When a (110)-oriented surface of ordered ScAs0.5Sb0.5 (P4/mmm) (14.0 Å thick film) is calculated with WC, the calculated bandgap is 0.00 eV.
When a (100)-oriented surface of titanium vanadium nitride (TiVN) (P4/nmm) (7.5 Å thick film) is calculated with DFT-r2SCAN, the calculated bandgap is 0.00 eV.
We ran BLYP on a (010)-oriented surface of calcium phosphide (CaP4) (P21/c) (5.2 Å thick film) and found that its calculated bandgap is 0.63 eV.
When BaLaNO (R3m) is calculated with DFT-HSE06, the calculated bandgap is 1.93 eV.
We ran TASK on a (100)-oriented surface of yttrium silver sulfide (YAgS2) (C2) (16.6 Å thick film) and found that its calculated bandgap is 2.43 eV.
When a (010) film of Tl2Se5 (about 12 Å thick) is calculated with DFT-HSE06, the calculated bandgap is 0.75 eV.
When the Ca-Hf-Ir-Ga compound CaHfIrGa (F-43m) is calculated with DD-PBE0, the calculated bandgap is 1.29 eV.
We ran DFT-HSE06 on Ti3TaNb2GeSi2 (Amm2) and found that its calculated bandgap is 0.00 eV.
When a (11-20)-oriented surface of lithium barium phosphide (LiBaP) (P63/mmc) (11.2 Å thick film) is calculated with DFT-r2SCAN, the calculated bandgap is 1.05 eV.
We ran DFT-HSE06 on Ti3Ni5 (P4/mmm) and found that its calculated bandgap is 0.00 eV.
We ran DFT-r2SCAN on a (001)-oriented surface of orthorhombic perovskite barium hafnium sulfide (13.8 Å thick film) and found that its calculated bandgap is 1.48 eV.
We ran DFT-r2SCAN on a (110)-oriented surface of La-Pt compound LaPt (Fm-3m) (4.2 Å thick film) and found that its calculated bandgap is 0.00 eV. In experiments on bulk LaPt (Cmcm), the band gap is 0 eV (a metal, no gap).
We ran DFT (LDA) on a (110)-oriented surface of rocksalt gallium monotelluride (Fm-3m) (6.1 Å thick film) and found that its calculated bandgap is 0.00 eV. Experiment gives bulk GaTe (layered, C2/m) a band gap of 1.66 eV (300 K).
When a (100)-oriented surface of Na2CdSiSe4 (I-4) (13.4 Å thick film) is calculated with HSEsol, the calculated bandgap is 2.85 eV.
We ran MS-B86bl on the (001) surface of HfIn2 (I41/amd) (6.7 Å film) and found that its calculated bandgap is 0.00 eV.
We ran HISS on Sc2Te3 (Fddd) and found that its calculated bandgap is 0.98 eV.